Computed values

monoclinic hafnia, substitutional lutetium on the hafnium site neighboring substitutional aluminum on the hafnium site (Lu(Hf)–Al(Hf)), charge -1, spin 1/2, about C1 symmetry, nucleus: O with 3 Hf at 2.10 to 2.15 Å and 1 O at 2.18 Å, 2.18 Å from the atom with the most spin | HSE (remark: this charge is never the stable one) | l = 1 component of the spin population in the atom's PAW sphere: 0.352 electrons
ZnTe (zinc telluride) (space group F-43m), hydrogen in an interstitial position neighboring substitutional phosphorus on the tellurium site (H(i)–P(Te)), charge 0, C3v symmetry, local vibrational mode: the 3rd highest of 7 found about its light atoms, 2-fold degenerate | r²SCAN (remark: the defect has a further local mode, which wasn't calculated) | deuterium isotopic shift Δν in the harmonic approximation (D substituted for the defect H): -18.0 1/cm | ν(H)/ν(D) (harmonic, H → D at the defect): 1.059
β-Si3N4(0001) covered with NH2 (6.0 nm⁻²) and NH (6.0 nm⁻²), band of the Si-N stretch of NH2 bonded to Si (mixed with the motion of the slab's own bonds; the lower in wavenumber of 2 such; one mode per cell) at the reacting site before the step N-H* + N-Hf(NH2)3* → (N)2Hf(NH2)2* + NH3 (earlier: HfCl4 binds at N-H and loses Cl as HCl, then NH3 replaces the grafted group's Cl with NH2, releasing HCl (three times)), cell area 1.5 nm² | rev-vdW-DF2 | bond length averaged over the stretching bonds: 1.758 Å
interstitial hydrogen in amorphous indium gallium zinc oxide (In:Ga:Zn = 3:1:1), 168-atom cell, configuration 5 | DD-PBE0 + transition-state theory with r2SCAN prefactors (remark: a learned potential made the glass; the activation energy is too high, to judge by measurements) | defect diffusivity at 100 °C in charge state +1, as log10(D in cm²/s): -17.6 | defect diffusivity at 200 °C in charge state +1, as log10(D in cm²/s): -14.1
sinoite (disilicon dinitride oxide), substitutional phosphorus on the silicon site neighboring substitutional fluorine on the oxygen site (P(Si)–F(O)), lowest formation energy configuration for each q | r²SCAN (remark: not checked against measurements) | algebraically smallest eigenvalue of Pij, the elastic dipole tensor, in the -2 charge state with EF at the valence-band edge (positive if the crystal expands): 14.0 eV | intermediate principal value of the elastic dipole tensor (positive = expansive) for charge state -2, Fermi level at the VBM: 17.6 eV | largest eigenvalue of the defect force-dipole tensor at charge -2, with the Fermi level at the valence band edge (positive when the defect expands the lattice): 22.0 eV
SiO2 on Si0.75Ge0.25(110) with the in-plane lattice parameter of the Si0.75Ge0.25 fixed to that of Si, Si dangling bond (backed by three Si, a centre of the Pb family) near the interface, 0.7 Å into the Si0.75Ge0.25 from interface 2, total charge 0, reaction: Si-H + HF → Si-F + H2 | RPBE (remark: one path at one site in one model; an end point may not be fully relaxed; not checked against measurements) | E_rel of the initial state (ref. charge-neutral passivated site alone and free HF): 1.23 eV | transition state (TS) energy with the non-interacting neutral passivated defect and HF gas molecule as the reference: 2.39 eV | reaction energy at infinite separation of reactants and products: -0.51 eV
wurtzite zinc oxide, substitutional rhenium on the zinc site (Re(Zn)), charge +2, spin 3/2, about Cs symmetry, nucleus: O with 1 Re at 1.92 Å and 3 Zn at 2.03 to 2.15 Å, 1.92 Å from the atom with the most spin | HSE | oxygen-17 hyperfine interaction tensor eigenvalue closest to zero: -2.81 MHz | ¹⁷O principal hyperfine coupling constant (middle by magnitude): 4.36 MHz | ¹⁷O HFC principal value Aii (greatest in magnitude): -11.4 MHz | core spin-polarisation contribution to A_iso(¹⁷O): 3.05 MHz
Mn at the grain boundary of a Σ13 (431)[-111] symmetric tilt bicrystal of bcc Mo, taking the place of molybdenum atoms, 0.99 solute atoms per square nanometre | r²SCAN | min. Mn-Mo interatomic distance, d_min: 2.44 Å | Q_Bader of solute Mn: -0.07 e | Δδn (normal expansion, relative to clean GB): -0.04 Å
thermal ALD of Ru on Ru(10-15) using Ru(chd)(CO)3 followed by O2 and then H2, doses: 10 Pa for 2 s then 100 Pa for 10 s then 100 Pa for 10 s, with 5 s purges, chd: 1,3-cyclohexadiene | a mean-field microkinetic model on optB88-vdW//rev-vdW-DF2 (worse than guessing on published processes) (remark: this model missed its lab check; every site acts as a step edge in the model; the precursor already loosens a ligand as it lands; the model has no sink for the precursor's carbon, so any that stays limits growth; saturation is unsure, as dense layers rebuild the surface; the window has gaps) | low-temperature edge of the ALD window for temperatures scanned from 50 to 400 °C: 50 °C
amorphous gallium zinc oxide with an atomic Ga:Zn ratio of 1:2, Ga atom (bonded to 4 O; to 5 O without the defect; 2.24 Å from the defect) at an O vacancy (charge +2; the missing O was bonded to 2 Ga and 2 Zn; nearest metals Zn at 2.1 Å, Ga at 2.2 Å, Ga at 2.5 Å, Zn at 2.6 Å and Zn at 3.1 Å) | r²SCAN (remark: such values missed their lab check; a learned potential made the glass; includes a lasting rearrangement of the glass) | C_Q(⁷¹Ga): 21.7 MHz | ηQ: 0.85
2H-aluminum nitride, substitutional phosphorus on the aluminum site (P(Al)), net magnetization 0 μB (q = 0), 1 μB (q = -1) | HSE (remark: one charge is never the lowest (negative U); from an extrapolated curve; such barriers missed their lab check, and real ones can be far lower) | nonradiative electron capture barrier in the Marcus approximation, charge state 0 before capture: 0.17 eV | Marcus barrier for hole capture in charge state -1: 1.39 eV
amorphous In-Ga oxide (In:Ga = 1:5), O atom (bonded to 1 In and 3 Ga; to 1 In and 2 Ga without the defect; 2.64 Å from the defect) at an O vacancy with two H 4.0 and 5.8 Å away (charge +2; as one H on metal and a hydroxyl; the missing O was bonded to 3 Ga; the metals nearest to the vacant site are Ga at 2.1 Å, Ga at 2.2 Å, Ga at 2.6 Å, Ga at 2.8 Å and Ga at 3.0 Å) | HSE06 on r2SCAN geometries (remark: such values missed their lab check; a learned potential made the glass; includes a lasting rearrangement of the glass) | C_Q (e²qQ/h) of ¹⁷O: 2.41 MHz